Relaxed structures from a DFT study of the etch step (*O)Si(OH)3 + H2O(g) + H2O(g) → *OH + H2O(g) + Si(OH)4(g) (H2O breaking the last Si-O back bond, with a second H2O as the proton's relay; once the site has reacted with 2 H2O) on amorphous SiO2 with 1.4 free OH per nm²

They can include metastable forms, forms that only their symmetry keeps from distorting, and reference structures, such as a clean host or a free molecule. Many lattices were held, and may come from another functional. Learned potentials proposed many of the starting structures, and made any amorphous part.

A slab (16 H, 62 O and 29 Si atoms), relaxed in r2SCAN+rVV10 with the first 34 atoms held:
107
Lattice="12.0481 0 0 -0.1842 12.0409 0 0 0 27.5" pbc="T T F"
H 6.495 8.504 6
H 1.397 2.37 6.221
H 5.891 4.253 6.189
H 11.44 11.547 6.235
O 0.269 11.591 6.618
O 0.771 2.226 6.933
O 8.161 3.645 7.092
H 10.633 4.226 7.212
Si 6.606 3.958 7.436
Si 6.571 8.685 7.449
Si 0.771 0.764 7.654
O 7.192 10.182 7.743
H 2.94 4.14 7.884
Si 9.444 3.98 8.027
O 5.941 2.668 8.148
O 7.549 7.546 8.092
O 5.076 8.57 8.086
O 2.237 0.405 8.21
O 6.488 5.182 8.481
O 9.145 0.083 8.704
O 11.695 0.874 8.784
O 9.067 5.368 8.81
O 3.884 10.753 8.875
O 9.703 2.679 8.951
Si 7.654 6.183 8.968
Si 7.948 10.878 9
Si 3.326 0.06 9.347
Si 10.2 1.178 9.301
Si 4.285 9.267 9.312
O 8.806 9.659 9.647
O 2.968 8.441 9.835
O 6.863 11.426 10.101
O 5.329 9.28 10.562
O 2.308 11.819 10.685
Si 2.936 4.27 9.36
O 2.946 5.868 9.5
O 4.485 1.15 9.655
Si 5.343 2.521 9.66
O 4.322 3.717 9.995
O 1.721 3.578 10.219
O 7.332 6.48 10.508
Si 2.842 7.026 10.595
O 6.532 2.649 10.782
O 10.328 1.041 10.884
Si 9.218 9.522 11.232
O 1.414 6.816 11.342
O 4.156 7.028 11.566
O 10.668 10.084 11.647
O 9.082 3.193 11.729
O 9.047 7.997 11.728
Si 7.082 11.542 11.681
Si 1.324 3.27 11.783
O 11.756 3.06 11.895
Si 7.721 7.09 11.944
Si 5.022 8.371 11.913
Si 10.389 2.211 12.002
Si 7.608 2.523 11.987
O 7.931 0.924 12.103
O 8.137 10.395 12.052
Si 2.065 0.259 12.189
O 2.081 1.9 12.26
O 6.456 7.926 12.524
O 0.359 11.845 12.537
O 5.784 11.505 12.633
O 1.719 4.591 12.674
Si 1.223 6.153 12.825
H 8.78 5.343 12.873
O 4.117 9.242 12.909
O 8.016 5.915 13.018
Si 11.403 10.653 12.992
O 2.887 11.599 13.266
O 10.199 1.423 13.379
O 7.164 3.009 13.46
O 11.792 6.174 13.502
O 0.27 9.439 13.546
O 2.032 7.253 13.737
Si 3.588 10.311 13.994
O 10.256 11.15 14.098
Si 9.281 0.318 14.212
Si 6.085 11.685 14.254
O 7.709 11.355 14.384
Si 1.288 8.536 14.453
H 7.571 5.994 14.725
O 6.076 1.129 14.847
Si 7.239 2.273 14.939
O 2.482 9.543 14.921
O 4.895 10.767 14.877
Si 11.582 6.419 15.134
O 8.657 1.481 15.217
O 10.001 6.574 15.382
O 0.3 7.839 15.542
O 7.486 5.912 15.695
H 8.438 9.979 15.782
H 6.969 4.293 15.916
O 0.217 5.153 15.856
H 9.896 9.571 15.908
O 6.987 3.325 16.11
O 9.087 9.664 16.425
Si 8.896 6.129 16.512
H 0.123 5.195 16.823
H 8.769 3.976 17.097
O 9.317 4.755 17.253
H 8.821 8.185 17.319
O 8.815 7.263 17.659
O 11.622 6.506 18.239
H 0.025 7.355 18.209
H 10.704 6.721 18.465

A slab (16 H, 62 O and 29 Si atoms), relaxed in r2SCAN+rVV10 with the first 34 atoms held:
107
Lattice="12.0481 0 0 -0.1842 12.0409 0 0 0 27.5" pbc="T T F"
H 6.495 8.504 6
H 1.397 2.37 6.221
H 5.891 4.253 6.189
H 11.44 11.547 6.235
O 0.269 11.591 6.618
O 0.771 2.226 6.933
O 8.161 3.645 7.092
H 10.633 4.226 7.212
Si 6.606 3.958 7.436
Si 6.571 8.685 7.449
Si 0.771 0.764 7.654
O 7.192 10.182 7.743
H 2.94 4.14 7.884
Si 9.444 3.98 8.027
O 5.941 2.668 8.148
O 7.549 7.546 8.092
O 5.076 8.57 8.086
O 2.237 0.405 8.21
O 6.488 5.182 8.481
O 9.145 0.083 8.704
O 11.695 0.874 8.784
O 9.067 5.368 8.81
O 3.884 10.753 8.875
O 9.703 2.679 8.951
Si 7.654 6.183 8.968
Si 7.948 10.878 9
Si 3.326 0.06 9.347
Si 10.2 1.178 9.301
Si 4.285 9.267 9.312
O 8.806 9.659 9.647
O 2.968 8.441 9.835
O 6.863 11.426 10.101
O 5.329 9.28 10.562
O 2.308 11.819 10.685
Si 2.948 4.273 9.358
O 2.958 5.871 9.488
O 4.482 1.15 9.65
Si 5.343 2.515 9.657
O 4.334 3.719 9.997
O 1.735 3.583 10.217
O 7.343 6.474 10.511
Si 2.835 7.024 10.587
O 6.537 2.599 10.774
O 10.322 1.054 10.888
Si 9.211 9.515 11.231
O 1.396 6.809 11.311
O 4.146 7.022 11.562
O 9.06 3.202 11.722
O 9.043 7.997 11.746
O 10.657 10.084 11.65
Si 7.077 11.535 11.682
Si 1.319 3.286 11.777
O 11.747 3.094 11.856
Si 5.016 8.362 11.909
Si 10.387 2.242 11.99
Si 7.599 2.51 11.991
Si 7.718 7.074 11.957
O 7.956 0.906 12.139
O 8.117 10.375 12.054
Si 2.057 0.264 12.187
O 2.059 1.906 12.258
O 6.446 7.907 12.518
O 0.352 11.842 12.533
O 5.768 11.513 12.615
O 1.7 4.608 12.67
H 8.74 5.259 12.762
Si 1.199 6.173 12.806
O 4.11 9.241 12.894
O 8.059 5.897 13.015
Si 11.381 10.669 12.997
O 2.882 11.604 13.261
O 10.215 1.492 13.389
O 7.116 3.005 13.442
O 11.772 6.211 13.49
O 0.218 9.451 13.592
O 2.019 7.284 13.691
Si 3.574 10.305 13.981
O 10.203 11.198 14.052
Si 9.245 0.382 14.161
Si 6.057 11.684 14.241
H 9.184 8.364 14.42
O 7.688 11.374 14.369
Si 1.269 8.536 14.458
H 8.338 9.699 14.563
O 6.022 1.119 14.829
H 7.907 5.82 14.822
Si 7.16 2.287 14.936
O 8.446 8.782 14.884
O 2.467 9.548 14.909
O 4.886 10.747 14.865
Si 11.578 6.405 15.14
O 8.602 1.518 15.176
O 10.023 6.571 15.474
O 0.34 7.795 15.554
O 0.226 5.121 15.827
O 7.741 5.692 15.774
H 7.106 4.247 15.999
O 6.801 3.303 16.094
H 8.774 8.458 16.279
H 11.745 4.814 16.585
Si 8.971 6.152 16.798
O 8.986 7.937 17.157
O 10.131 5.153 17.459
H 8.308 8.076 17.835
H 7.075 5.762 18.016
O 7.98 6.021 18.198
H 9.802 4.781 18.283

A slab (16 H, 62 O and 29 Si atoms), relaxed in r2SCAN+rVV10 with the first 34 atoms held:
107
Lattice="12.0481 0 0 -0.1842 12.0409 0 0 0 27.5" pbc="T T F"
H 6.495 8.504 6
H 1.397 2.37 6.221
H 5.891 4.253 6.189
H 11.44 11.547 6.235
O 0.269 11.591 6.618
O 0.771 2.226 6.933
O 8.161 3.645 7.092
H 10.633 4.226 7.212
Si 6.606 3.958 7.436
Si 6.571 8.685 7.449
Si 0.771 0.764 7.654
O 7.192 10.182 7.743
H 2.94 4.14 7.884
Si 9.444 3.98 8.027
O 5.941 2.668 8.148
O 7.549 7.546 8.092
O 5.076 8.57 8.086
O 2.237 0.405 8.21
O 6.488 5.182 8.481
O 9.145 0.083 8.704
O 11.695 0.874 8.784
O 9.067 5.368 8.81
O 3.884 10.753 8.875
O 9.703 2.679 8.951
Si 7.654 6.183 8.968
Si 7.948 10.878 9
Si 3.326 0.06 9.347
Si 10.2 1.178 9.301
Si 4.285 9.267 9.312
O 8.806 9.659 9.647
O 2.968 8.441 9.835
O 6.863 11.426 10.101
O 5.329 9.28 10.562
O 2.308 11.819 10.685
Si 2.977 4.273 9.359
O 2.992 5.872 9.483
O 4.48 1.145 9.643
Si 5.353 2.497 9.655
O 4.363 3.714 10.005
O 1.761 3.592 10.215
O 7.339 6.47 10.512
Si 2.836 7.021 10.582
O 6.565 2.506 10.755
O 10.315 1.061 10.89
Si 9.203 9.501 11.227
O 1.388 6.796 11.284
O 4.137 7.024 11.57
O 10.652 10.075 11.615
O 9.051 3.196 11.718
O 9.037 7.984 11.747
Si 7.07 11.518 11.689
O 11.747 3.123 11.811
Si 1.321 3.299 11.768
Si 5.007 8.364 11.91
Si 10.401 2.261 11.985
Si 7.604 2.492 11.991
Si 7.708 7.067 11.963
O 8.097 10.347 12.053
Si 2.04 0.27 12.179
O 8.002 0.873 12.221
O 2.044 1.913 12.253
O 6.436 7.905 12.519
O 0.332 11.849 12.506
O 5.747 11.534 12.596
O 1.692 4.619 12.669
H 8.736 5.266 12.785
Si 1.18 6.182 12.788
O 4.096 9.25 12.885
O 8.042 5.894 13.027
Si 11.346 10.687 12.966
O 2.859 11.611 13.256
O 10.247 1.543 13.398
O 7.041 3.021 13.393
O 11.751 6.217 13.471
O 0.169 9.478 13.602
O 1.985 7.314 13.659
Si 3.547 10.309 13.972
O 10.126 11.226 13.955
Si 9.174 0.427 14.053
Si 6.02 11.695 14.232
H 9.175 8.429 14.374
Si 1.233 8.554 14.443
O 7.64 11.379 14.373
H 8.291 9.738 14.552
O 5.955 1.135 14.796
O 8.421 8.811 14.843
Si 7.084 2.311 14.894
H 7.925 5.802 14.869
O 2.436 9.557 14.895
O 4.857 10.751 14.854
O 8.532 1.559 15.077
Si 11.556 6.412 15.122
O 10.006 6.595 15.462
O 0.324 7.797 15.543
O 0.2 5.116 15.79
O 7.766 5.674 15.82
H 7.082 4.247 16.01
O 6.719 3.32 16.055
H 8.734 8.497 16.213
H 11.777 4.863 16.602
Si 8.984 6.216 16.825
O 8.954 8.001 17.113
O 10.201 5.33 17.542
H 8.278 8.154 17.791
H 7.102 5.793 18.056
O 7.997 6.093 18.228
H 9.906 5.014 18.401

A slab (16 H, 62 O and 29 Si atoms), relaxed in r2SCAN+rVV10 with the first 34 atoms held:
107
Lattice="12.0481 0 0 -0.1842 12.0409 0 0 0 27.5" pbc="T T F"
H 6.495 8.504 6
H 1.397 2.37 6.221
H 5.891 4.253 6.189
H 11.44 11.547 6.235
O 0.269 11.591 6.618
O 0.771 2.226 6.933
O 8.161 3.645 7.092
H 10.633 4.226 7.212
Si 6.606 3.958 7.436
Si 6.571 8.685 7.449
Si 0.771 0.764 7.654
O 7.192 10.182 7.743
H 2.94 4.14 7.884
Si 9.444 3.98 8.027
O 5.941 2.668 8.148
O 7.549 7.546 8.092
O 5.076 8.57 8.086
O 2.237 0.405 8.21
O 6.488 5.182 8.481
O 9.145 0.083 8.704
O 11.695 0.874 8.784
O 9.067 5.368 8.81
O 3.884 10.753 8.875
O 9.703 2.679 8.951
Si 7.654 6.183 8.968
Si 7.948 10.878 9
Si 3.326 0.06 9.347
Si 10.2 1.178 9.301
Si 4.285 9.267 9.312
O 8.806 9.659 9.647
O 2.968 8.441 9.835
O 6.863 11.426 10.101
O 5.329 9.28 10.562
O 2.308 11.819 10.685
Si 2.985 4.278 9.36
O 3.014 5.876 9.483
O 4.479 1.144 9.641
Si 5.354 2.493 9.65
O 4.366 3.709 10.008
O 1.767 3.614 10.229
O 7.313 6.478 10.502
Si 2.853 7.022 10.585
O 6.575 2.493 10.736
O 10.326 1.059 10.889
Si 9.189 9.482 11.233
O 1.409 6.788 11.29
O 4.147 7.032 11.579
O 10.637 10.07 11.615
O 9.061 3.19 11.704
O 9.034 7.959 11.72
Si 7.071 11.511 11.691
O 11.751 3.126 11.814
Si 1.323 3.305 11.775
Si 5.028 8.367 11.917
Si 10.409 2.257 11.982
Si 7.618 2.478 11.962
Si 7.712 7.04 11.962
O 8.078 10.327 12.059
Si 2.033 0.271 12.175
O 8.019 0.864 12.209
O 2.047 1.916 12.253
O 6.453 7.908 12.53
O 0.323 11.856 12.492
O 5.749 11.574 12.607
O 1.68 4.617 12.701
H 8.676 5.201 12.757
Si 1.181 6.187 12.792
O 4.123 9.26 12.898
O 7.995 5.842 12.997
Si 11.34 10.687 12.954
O 2.851 11.611 13.256
O 10.252 1.546 13.397
O 7.04 3.008 13.358
O 11.734 6.236 13.426
O 0.206 9.493 13.566
O 1.984 7.306 13.679
Si 3.559 10.322 13.972
O 10.134 11.228 13.955
Si 9.185 0.42 14.054
Si 6.026 11.728 14.243
Si 1.246 8.573 14.431
O 7.638 11.4 14.389
O 5.971 1.17 14.835
Si 7.117 2.331 14.858
O 9.787 7.306 14.897
O 2.455 9.557 14.901
O 4.855 10.789 14.864
Si 11.28 6.69 14.954
O 8.551 1.576 15.077
H 9.544 8.202 15.282
H 8.444 6.324 15.422
O 0.291 7.831 15.514
H 8.344 9.993 15.461
H 7.14 4.353 15.777
O 11.326 5.348 15.845
O 6.81 3.44 15.969
O 7.818 5.879 16.042
O 8.863 9.414 16.045
H 10.823 5.376 16.677
H 8.251 8.982 16.662
Si 8.063 6.028 17.637
H 6.673 4.322 17.915
O 7.88 7.607 18.024
O 9.603 5.613 18.071
O 7.007 5.08 18.412
H 9.666 4.845 18.646
H 8.31 7.907 18.829

A slab (16 H, 62 O and 29 Si atoms), relaxed in r2SCAN+rVV10 with the first 34 atoms held:
107
Lattice="12.0481 0 0 -0.1842 12.0409 0 0 0 27.5" pbc="T T F"
H 6.495 8.504 6
H 1.397 2.37 6.221
H 5.891 4.253 6.189
H 11.44 11.547 6.235
O 0.269 11.591 6.618
O 0.771 2.226 6.933
O 8.161 3.645 7.092
H 10.633 4.226 7.212
Si 6.606 3.958 7.436
Si 6.571 8.685 7.449
Si 0.771 0.764 7.654
O 7.192 10.182 7.743
H 2.94 4.14 7.884
Si 9.444 3.98 8.027
O 5.941 2.668 8.148
O 7.549 7.546 8.092
O 5.076 8.57 8.086
O 2.237 0.405 8.21
O 6.488 5.182 8.481
O 9.145 0.083 8.704
O 11.695 0.874 8.784
O 9.067 5.368 8.81
O 3.884 10.753 8.875
O 9.703 2.679 8.951
Si 7.654 6.183 8.968
Si 7.948 10.878 9
Si 3.326 0.06 9.347
Si 10.2 1.178 9.301
Si 4.285 9.267 9.312
O 8.806 9.659 9.647
O 2.968 8.441 9.835
O 6.863 11.426 10.101
O 5.329 9.28 10.562
O 2.308 11.819 10.685
Si 2.927 4.272 9.366
O 2.95 5.871 9.51
Si 5.339 2.523 9.649
O 4.486 1.149 9.656
O 4.307 3.706 10
O 1.707 3.609 10.245
O 7.324 6.472 10.503
Si 2.855 7.032 10.602
O 6.566 2.68 10.709
O 10.314 1.048 10.896
Si 9.245 9.518 11.218
O 1.432 6.826 11.363
O 10.738 10.022 11.541
O 4.162 7.039 11.58
O 9.05 7.995 11.715
Si 7.128 11.551 11.683
O 9.09 3.19 11.819
Si 1.299 3.269 11.799
O 11.742 3.039 11.926
Si 7.733 7.082 11.929
Si 5.041 8.379 11.919
Si 7.585 2.537 11.954
O 7.915 0.958 12.074
Si 10.383 2.163 12.073
O 8.199 10.419 12.056
Si 2.075 0.265 12.186
O 2.083 1.911 12.267
O 6.474 7.916 12.518
O 0.376 11.835 12.507
H 8.605 5.133 12.635
O 1.654 4.595 12.723
O 5.855 11.46 12.665
Si 1.22 6.172 12.838
O 4.145 9.251 12.922
Si 11.418 10.619 12.905
O 8.057 5.865 12.958
O 6.994 3.098 13.343
O 2.919 11.625 13.259
O 0.359 9.419 13.432
O 10.286 1.399 13.474
O 11.766 6.262 13.485
O 2.05 7.229 13.78
O 10.252 11.054 13.949
Si 3.645 10.353 13.99
Si 6.136 11.718 14.279
Si 1.358 8.584 14.403
Si 9.408 0.341 14.457
O 7.754 11.427 14.501
H 7.707 5.89 14.659
O 6.014 1.177 14.785
Si 7.103 2.393 14.831
O 9.87 7.561 14.793
Si 11.302 6.84 14.948
O 2.527 9.58 14.915
H 7.922 9.614 14.916
O 4.928 10.804 14.896
O 8.548 1.715 15.085
O 7.592 8.792 15.321
O 0.321 7.965 15.522
O 7.777 6.127 15.611
Si 8.531 7.566 15.734
H 10.876 4.818 15.817
O 6.695 3.435 15.98
H 7.018 4.348 15.985
O 10.106 0.129 16.064
O 11.251 5.666 16.071
H 11.302 9.497 16.411
H 10.236 11.201 16.415
H 9.646 0.653 16.732
O 10.673 9.996 16.961
H 10.003 9.329 17.226
O 8.993 7.791 17.301
H 9.422 7.041 17.726

A slab (16 H, 62 O and 29 Si atoms), relaxed in r2SCAN+rVV10 with the first 34 atoms held:
107
Lattice="12.0481 0 0 -0.1842 12.0409 0 0 0 27.5" pbc="T T F"
H 6.495 8.504 6
H 1.397 2.37 6.221
H 5.891 4.253 6.189
H 11.44 11.547 6.235
O 0.269 11.591 6.618
O 0.771 2.226 6.933
O 8.161 3.645 7.092
H 10.633 4.226 7.212
Si 6.606 3.958 7.436
Si 6.571 8.685 7.449
Si 0.771 0.764 7.654
O 7.192 10.182 7.743
H 2.94 4.14 7.884
Si 9.444 3.98 8.027
O 5.941 2.668 8.148
O 7.549 7.546 8.092
O 5.076 8.57 8.086
O 2.237 0.405 8.21
O 6.488 5.182 8.481
O 9.145 0.083 8.704
O 11.695 0.874 8.784
O 9.067 5.368 8.81
O 3.884 10.753 8.875
O 9.703 2.679 8.951
Si 7.654 6.183 8.968
Si 7.948 10.878 9
Si 3.326 0.06 9.347
Si 10.2 1.178 9.301
Si 4.285 9.267 9.312
O 8.806 9.659 9.647
O 2.968 8.441 9.835
O 6.863 11.426 10.101
O 5.329 9.28 10.562
O 2.308 11.819 10.685
Si 2.927 4.272 9.366
O 2.945 5.871 9.512
Si 5.339 2.523 9.649
O 4.485 1.15 9.656
O 4.307 3.707 9.999
O 1.707 3.609 10.247
O 7.326 6.474 10.503
Si 2.854 7.032 10.603
O 6.566 2.682 10.71
O 10.315 1.048 10.895
Si 9.247 9.518 11.218
O 1.431 6.828 11.368
O 10.74 10.022 11.537
O 4.161 7.039 11.58
O 9.052 7.995 11.719
Si 7.129 11.55 11.683
O 9.091 3.187 11.82
Si 1.299 3.268 11.8
O 11.744 3.037 11.928
Si 7.733 7.082 11.932
Si 5.041 8.379 11.918
Si 7.586 2.538 11.956
O 7.912 0.958 12.074
Si 10.383 2.162 12.075
O 8.202 10.42 12.055
Si 2.077 0.265 12.186
O 2.084 1.91 12.269
O 6.473 7.918 12.517
O 0.379 11.832 12.51
O 1.659 4.593 12.727
H 8.619 5.146 12.669
O 5.857 11.454 12.666
Si 1.226 6.171 12.842
O 4.143 9.25 12.92
Si 11.42 10.615 12.903
O 8.048 5.871 12.967
O 6.993 3.096 13.345
O 2.923 11.627 13.259
O 0.361 9.411 13.423
O 10.288 1.385 13.469
O 11.782 6.251 13.512
O 2.06 7.226 13.783
Si 3.648 10.353 13.988
O 10.257 11.043 13.953
Si 6.14 11.712 14.279
Si 1.361 8.584 14.397
Si 9.409 0.335 14.453
O 7.758 11.419 14.499
H 7.649 5.892 14.668
O 6.018 1.171 14.785
Si 7.108 2.388 14.832
O 9.858 7.511 14.845
O 2.527 9.582 14.912
H 7.944 9.612 14.918
O 4.93 10.8 14.897
Si 11.301 6.825 14.971
O 8.549 1.704 15.083
O 7.6 8.797 15.324
O 0.329 7.963 15.52
O 7.698 6.137 15.618
Si 8.497 7.546 15.755
O 6.695 3.426 15.982
H 7.037 4.332 15.997
O 10.109 0.126 16.065
O 11.154 5.646 16.08
H 11.906 5.079 16.265
H 11.274 9.474 16.42
H 10.219 11.203 16.417
H 9.647 0.659 16.725
O 10.648 9.974 16.972
H 9.976 9.311 17.238
O 8.94 7.766 17.328
H 9.345 7.004 17.755

A slab (16 H, 62 O and 29 Si atoms), relaxed in r2SCAN+rVV10 with the first 34 atoms held:
107
Lattice="12.0481 0 0 -0.1842 12.0409 0 0 0 27.5" pbc="T T F"
H 6.495 8.504 6
H 1.397 2.37 6.221
H 5.891 4.253 6.189
H 11.44 11.547 6.235
O 0.269 11.591 6.618
O 0.771 2.226 6.933
O 8.161 3.645 7.092
H 10.633 4.226 7.212
Si 6.606 3.958 7.436
Si 6.571 8.685 7.449
Si 0.771 0.764 7.654
O 7.192 10.182 7.743
H 2.94 4.14 7.884
Si 9.444 3.98 8.027
O 5.941 2.668 8.148
O 7.549 7.546 8.092
O 5.076 8.57 8.086
O 2.237 0.405 8.21
O 6.488 5.182 8.481
O 9.145 0.083 8.704
O 11.695 0.874 8.784
O 9.067 5.368 8.81
O 3.884 10.753 8.875
O 9.703 2.679 8.951
Si 7.654 6.183 8.968
Si 7.948 10.878 9
Si 3.326 0.06 9.347
Si 10.2 1.178 9.301
Si 4.285 9.267 9.312
O 8.806 9.659 9.647
O 2.968 8.441 9.835
O 6.863 11.426 10.101
O 5.329 9.28 10.562
O 2.308 11.819 10.685
Si 2.932 4.275 9.368
O 2.954 5.873 9.52
Si 5.337 2.52 9.642
O 4.484 1.148 9.655
O 4.312 3.707 10
O 1.714 3.615 10.248
O 7.309 6.5 10.495
Si 2.853 7.035 10.61
O 6.583 2.666 10.675
O 10.314 1.048 10.894
Si 9.243 9.522 11.218
O 1.432 6.838 11.375
O 10.731 10.044 11.531
O 4.165 7.044 11.586
O 9.055 7.999 11.719
Si 7.13 11.553 11.685
O 9.09 3.19 11.806
Si 1.298 3.278 11.801
Si 7.59 2.536 11.926
O 11.744 3.046 11.901
Si 7.761 7.052 11.931
Si 5.053 8.376 11.919
O 7.921 0.957 12.072
Si 10.387 2.174 12.063
O 8.188 10.409 12.061
Si 2.076 0.275 12.184
O 2.09 1.921 12.267
O 0.373 11.858 12.502
O 6.483 7.89 12.552
O 1.637 4.607 12.727
H 8.663 5.138 12.67
O 5.868 11.463 12.683
Si 1.195 6.182 12.849
O 4.178 9.244 12.946
Si 11.411 10.643 12.894
O 8.076 5.853 12.954
O 6.941 3.096 13.285
O 2.923 11.623 13.252
O 0.363 9.444 13.402
O 10.298 1.413 13.46
O 11.741 6.291 13.487
O 2.028 7.234 13.797
O 10.246 11.064 13.944
Si 3.644 10.354 13.993
Si 6.146 11.729 14.297
Si 1.326 8.596 14.393
Si 9.434 0.381 14.469
H 6.722 7.27 14.513
O 7.758 11.422 14.563
O 6.009 1.191 14.788
Si 7.091 2.42 14.775
O 9.774 7.461 14.871
O 2.514 9.581 14.907
O 4.933 10.803 14.906
O 8.526 1.746 15.037
Si 11.258 6.814 14.965
O 7.097 7.037 15.372
O 0.248 8.009 15.492
H 8.134 9.918 15.485
H 6.702 4.459 15.57
O 6.736 3.546 15.876
Si 8.502 7.663 15.858
O 10.214 0.27 16.01
O 11.279 5.563 15.984
O 8.39 9.267 16.18
H 11.371 9.663 16.384
H 10.473 11.291 16.42
H 9.855 0.887 16.657
H 10.652 5.624 16.715
H 9.834 9.746 16.709
O 10.721 10.187 16.887
O 8.93 6.915 17.244
H 8.244 6.742 17.894

A slab (16 H, 62 O and 29 Si atoms), relaxed in r2SCAN+rVV10 with the first 34 atoms held:
107
Lattice="12.0481 0 0 -0.1842 12.0409 0 0 0 27.5" pbc="T T F"
H 6.495 8.504 6
H 1.397 2.37 6.221
H 5.891 4.253 6.189
H 11.44 11.547 6.235
O 0.269 11.591 6.618
O 0.771 2.226 6.933
O 8.161 3.645 7.092
H 10.633 4.226 7.212
Si 6.606 3.958 7.436
Si 6.571 8.685 7.449
Si 0.771 0.764 7.654
O 7.192 10.182 7.743
H 2.94 4.14 7.884
Si 9.444 3.98 8.027
O 5.941 2.668 8.148
O 7.549 7.546 8.092
O 5.076 8.57 8.086
O 2.237 0.405 8.21
O 6.488 5.182 8.481
O 9.145 0.083 8.704
O 11.695 0.874 8.784
O 9.067 5.368 8.81
O 3.884 10.753 8.875
O 9.703 2.679 8.951
Si 7.654 6.183 8.968
Si 7.948 10.878 9
Si 3.326 0.06 9.347
Si 10.2 1.178 9.301
Si 4.285 9.267 9.312
O 8.806 9.659 9.647
O 2.968 8.441 9.835
O 6.863 11.426 10.101
O 5.329 9.28 10.562
O 2.308 11.819 10.685
Si 2.923 4.272 9.359
O 2.935 5.87 9.503
O 4.486 1.153 9.657
Si 5.338 2.529 9.662
O 4.309 3.719 9.992
O 1.709 3.581 10.221
O 7.33 6.474 10.508
Si 2.837 7.029 10.598
O 6.514 2.69 10.795
O 10.337 1.048 10.883
Si 9.217 9.529 11.237
O 1.409 6.821 11.348
O 4.152 7.032 11.569
O 9.081 3.212 11.724
O 9.048 7.999 11.722
O 10.663 10.085 11.677
Si 7.083 11.552 11.679
Si 1.316 3.271 11.787
O 11.75 3.064 11.912
Si 7.725 7.092 11.936
Si 5.026 8.371 11.913
O 7.933 0.941 12.041
Si 10.38 2.215 12.002
Si 7.609 2.53 11.98
O 8.126 10.394 12.049
Si 2.067 0.257 12.191
O 2.074 1.9 12.259
O 6.458 7.917 12.524
O 5.788 11.541 12.639
O 0.368 11.832 12.551
O 1.713 4.594 12.676
H 8.72 5.261 12.786
Si 1.227 6.158 12.832
O 4.138 9.251 12.913
O 8.034 5.908 13.002
Si 11.411 10.644 13.022
O 2.901 11.608 13.264
O 10.165 1.427 13.375
O 7.208 2.988 13.481
O 11.802 6.189 13.531
O 0.285 9.424 13.561
O 2.051 7.253 13.735
Si 3.611 10.326 13.994
O 10.294 11.163 14.138
Si 9.31 0.304 14.248
O 7.731 11.391 14.348
Si 6.111 11.702 14.259
Si 1.319 8.539 14.46
H 7.602 6.019 14.647
O 6.115 1.138 14.891
O 2.509 9.55 14.922
O 4.914 10.787 14.878
Si 7.3 2.259 14.964
Si 11.642 6.403 15.168
O 8.708 1.465 15.281
O 10.069 6.593 15.492
O 7.496 5.954 15.621
O 0.367 7.824 15.576
H 6.977 4.294 15.868
O 0.261 5.142 15.878
O 7.08 3.349 16.119
Si 8.845 6.25 16.491
H 0.176 5.074 16.878
H 8.635 4.145 17.19
O 9.106 4.954 17.444
O 8.712 7.571 17.443
H 11.916 8.168 17.544
H 8.024 7.562 18.114
H 10.511 8.018 18.131
O 11.449 7.9 18.348
H 10.911 4.861 18.41
O 11.832 5.157 18.449
H 11.756 6.128 18.584

A slab (10 H, 57 O and 28 Si atoms), relaxed in r2SCAN+rVV10 with the first 34 atoms held:
95
Lattice="12.0481 0 0 -0.1842 12.0409 0 0 0 27.5" pbc="T T F"
H 6.495 8.504 6
H 1.397 2.37 6.221
H 5.891 4.253 6.189
H 11.44 11.547 6.235
O 0.269 11.591 6.618
O 0.771 2.226 6.933
O 8.161 3.645 7.092
H 10.633 4.226 7.212
Si 6.606 3.958 7.436
Si 6.571 8.685 7.449
Si 0.771 0.764 7.654
O 7.192 10.182 7.743
H 2.94 4.14 7.884
Si 9.444 3.98 8.027
O 5.941 2.668 8.148
O 7.549 7.546 8.092
O 5.076 8.57 8.086
O 2.237 0.405 8.21
O 6.488 5.182 8.481
O 9.145 0.083 8.704
O 11.695 0.874 8.784
O 9.067 5.368 8.81
O 3.884 10.753 8.875
O 9.703 2.679 8.951
Si 7.654 6.183 8.968
Si 7.948 10.878 9
Si 3.326 0.06 9.347
Si 10.2 1.178 9.301
Si 4.285 9.267 9.312
O 8.806 9.659 9.647
O 2.968 8.441 9.835
O 6.863 11.426 10.101
O 5.329 9.28 10.562
O 2.308 11.819 10.685
Si 2.933 4.279 9.357
O 2.959 5.877 9.493
O 4.483 1.152 9.655
Si 5.334 2.526 9.653
O 4.314 3.719 9.994
O 1.718 3.602 10.226
O 7.339 6.446 10.525
Si 2.845 7.028 10.594
O 6.521 2.675 10.77
O 10.343 1.03 10.882
Si 9.212 9.525 11.24
O 1.416 6.811 11.334
O 4.15 7.037 11.576
O 9.092 3.185 11.651
O 9.043 8 11.732
O 10.66 10.085 11.67
Si 7.079 11.55 11.678
Si 1.321 3.281 11.786
Si 7.629 2.538 11.936
O 11.759 3.064 11.892
Si 5.027 8.377 11.915
Si 10.388 2.221 11.979
Si 7.736 7.074 11.957
O 7.914 0.943 12.079
O 8.13 10.403 12.054
Si 2.059 0.265 12.186
O 2.081 1.909 12.257
O 6.456 7.917 12.509
O 0.356 11.851 12.541
O 5.774 11.527 12.621
O 1.709 4.598 12.697
Si 1.222 6.17 12.823
O 4.147 9.257 12.924
Si 11.399 10.66 13.011
O 8.188 5.98 13.062
H 7.645 5.218 13.301
O 2.886 11.611 13.263
O 10.172 1.456 13.366
O 7.214 3.082 13.415
O 11.794 6.2 13.488
O 0.291 9.453 13.551
O 2.048 7.265 13.727
Si 3.606 10.337 13.994
O 10.272 11.189 14.115
Si 9.291 0.336 14.216
Si 6.093 11.738 14.234
H 9.244 6.733 14.381
O 7.709 11.428 14.357
Si 1.312 8.552 14.452
O 6.09 1.21 14.785
Si 7.284 2.32 14.889
O 2.509 9.554 14.924
O 4.898 10.838 14.879
Si 11.365 6.642 15.031
O 9.849 7.162 15.009
O 8.679 1.526 15.231
O 0.344 7.832 15.544
O 6.995 3.463 15.981
O 11.504 5.374 16.037
H 0.306 5.223 16.452
H 7.586 3.532 16.734
